{"compound": "single F-for-O substitution in a low-density model of amorphous InGaZnO4 at 5.53 g/cm³", "method": "HSE06 (relaxed in HSE06)", "remark": "a learned potential made the glass; not checked against measurements", "width (standard deviation) of the distribution over sites of V_O filling energies (from half a molecule of F2, charge going from 0 to +1, EF = E_CBM) [eV]": 0.31, "width (standard deviation) of the distribution over sites of V_O filling energies (from half a molecule of F2, charge going from +2 to +1, EF = E_CBM) [eV]": 0.44}